Simulation summary

formula & symmetry & system & method & result \\
\hline
PdNiPt8La2 & P6/mmm, hexagonal & - & r²SCAN & volume 18 Å³ per atom \\
ScOI & Pmmn, orthorhombic & - & GGA-PBEsol & calculated band gap 1.9 eV \\
Fe6BGe2 & P-62m & - & GGA-PBEsol & calculated band gap 0.0 eV \\
FeAg3F7 & Cmmm & +5.4% shear strain between [100] and [001] & AM05 & density of states within about 0.4 eV of the Fermi level 0.553 states/eV per atom; spin polarisation near the Fermi level 31.92 %; largest spin moment on one atom 3.996 μB \\